First-principles data

transition-state theory on rev-vdW-DF2//r2SCAN+rVV10 gives bis(2,4-dimethylpentadienyl)ruthenium adsorbed on a full inhibitor layer of (dimethylamino)trimethylsilane (bound by SiMe3(NMe2) + H* → SiC3H9* + C2H7N; 2.8 per nm²) on amorphous SiO2 surface with an OH density of 4.1 nm⁻² (1.45 nm² periodic slab, gas held at 10 Pa) (remark: not checked against measurements; one patch of a glass that a learned potential made; the slab has a lower form; with estimated vibrations) a log10 of the equilibrium fractional coverage by the intact molecule, ignoring reactions (250 °C) of -10.9.